DFT results

* gas-phase dissociative electron attachment e⁻ + Hmmp → (CH3)2COH⁻ + CH2OMe, parent molecule: 1-methoxy-2-methyl-2-propanol: CCSD(T)//ωB97X-D3(BJ) (remark: not checked against measurements) E$_{th}$ (thermochemical, 0 K) 3.60 eV
* gas-phase dissociative electron attachment e⁻ + SiCl(OEt) → Si(OEt) + Cl⁻: ωB97M-V//ωB97X-D3(BJ) (remark: not checked against measurements) E$_{th}$ (thermochemical, 0 K) 1.17 eV
* gas-phase dissociative ionization e⁻ + Ge(allyl)Me3 → GeMe3⁺ + allyl + 2 e⁻: PBE0-D3(BJ)//ωB97X-D3(BJ) (remark: not checked against measurements) E$_{th}$ (thermochemical, 0 K) 8.93 eV
* the gas-phase dissociative electron attachment e⁻ + MnCl(CO) → Mn(CO)⁻ + Cl: B2GP-PLYP-D3(BJ)//ωB97X-D3(BJ) (remark: not checked against measurements; spin-contaminated) E$_{th}$ (thermochemical, 0 K) 3.69 eV
* gas-phase electron–OsOF$_4$ collision process yielding the OsF$_4$⁺ fragment ion, a neutral O atom and 2 free electrons: r2SCAN-D4//ωB97X-D3(BJ) (remark: not checked against measurements; a ground state's spin is unsure) E$_{th}$ (thermochemical, 0 K) 15.88 eV
* reaction PtS$_2$(g) + e⁻ → PtS⁻(g) + S(g): PBE0-D3(BJ)//ωB97X-D3(BJ) (remark: not checked against measurements) E$_{th}$ (thermochemical, 0 K) 1.38 eV
* process e⁻ + AlH(SH) → AlH⁻ + SH (DEA, gas phase): B2GP-PLYP-D3(BJ)//ωB97X-D3(BJ) (remark: not checked against measurements) E$_{th}$ (thermochemical, 0 K) 2.53 eV
* reaction NbOCl$_2$(g) + e⁻ → NbOCl⁻(g) + Cl(g): PBE0-D3(BJ)//ωB97X-D3(BJ) (remark: not checked against measurements) E$_{th}$ (thermochemical, 0 K) 3.11 eV
* process e⁻ + AlH(NiPr$_2$) → AlH⁻ + NiPr$_2$ (DEA, gas phase): B2GP-PLYP-D3(BJ)//ωB97X-D3(BJ) (remark: not checked against measurements) E$_{th}$ (thermochemical, 0 K) 2.37 eV
* process e⁻ + Cr(OH)$_2$ → Cr(OH)⁻ + OH (DEA, gas phase): PBE0-D3(BJ)//ωB97X-D3(BJ) (remark: not checked against measurements) E$_{th}$ (thermochemical, 0 K) 3.40 eV
* process e⁻ + SiCl$_3$(NH$_2$) → SiCl$_3$⁻ + NH$_2$ (DEA, gas phase): CCSD(T)//ωB97X-D3(BJ) (remark: not checked against measurements) E$_{th}$ (thermochemical, 0 K) 1.80 eV
* gas-phase ion-pair formation e⁻ + Al(CH2Ph)Cl2 → Al(CH2Ph)Cl⁺ (rearranged) + Cl⁻ + e⁻: PBE0-D3(BJ)//ωB97X-D3(BJ) (remark: not checked against measurements) E$_{th}$ (thermochemical, 0 K) 7.85 eV